Task: estimate the LAK on r2SCAN geometries result for an O atom (bonded to 2 Ga and 1 Zn; 2.76 Å from the defect) at an O vacancy holding one H (charge -1; as H on metal; the missing O was bonded to 2 In and 1 Ga; nearest metals Ga at 1.7 Å, In at 1.9 Å, Ga at 3.3 Å, Zn at 3.6 Å and In at 3.7 Å) in amorphous InGaZnO4 of low density (4.75 g/cm³) (remark: such values missed their lab check; a learned potential made the glass; it may ionize in a larger cell; metals trap two of the electrons, and in HSE06 such forms are almost never as stable as charge +1).
Answer: ¹⁷O QCC (C_Q) 4.68 MHz